Simulation summary

low-density amorphous structure of InGaZnO₄ at 5.53 grams per cubic centimetre, O atom (bonded to 2 Ga and 1 Zn; 3.16 Å from the defect) at an O vacancy holding two H (charge +2; as one H on metal and a hydroxyl; the missing O was bonded to 2 In and 2 Zn; nearest metals In at 1.9 Å, In at 2.1 Å, Zn at 2.4 Å, Zn at 3.1 Å and Ga at 3.6 Å) by r2SCAN (remark: such values missed their lab check; a learned potential made the glass) => ¹⁷O quadrupolar coupling constant C_Q 5.03 MHz, quadrupolar asymmetry parameter ηQ 0.58